Computed values

When the (110) surface of Tb2MgGe2 [P4/mbm] is calculated with PBEsol, the surface energy is 1.45 J/m².

We ran r²SCAN on CaB2C2 [I4/mcm] (remark: no self-trapped carrier was found) and found that its self-trapping energy EST of a hole is 0.00 eV.

We ran HSE06 on Rb3Au3I8 [C2/c] and found that its theoretical minimum vertical gap between the valence and conduction bands is 1.29 eV and its theoretical fundamental gap including spin–orbit effects is 1.25 eV.

We ran r²SCAN on Cs2TiW3O12 [R-3m] and found that its shear elastic modulus is 96 GPa and its E-modulus is 231 GPa.